Q: What does PBE give for tetragonal Al2Mo (I41/amd, tetragonal) ((001) biaxial strain, ε = +1%)?
A: The DOS near EF (about ±0.4 eV) is 0.793 states/eV per atom, the strain energy is 1.619 meV per atom and the average of the two in-plane principal stresses (tension taken as positive) is 1.637 GPa.

Q: What does r2SCAN give for Ge3Si5C4 (Pm) (-0.8% biaxial strain in the (100) plane)?
A: The DOS near EF (about ±0.4 eV) is 0.163 states/eV per atom and the average of the two in-plane principal stresses (tension taken as positive) is -1.796 GPa.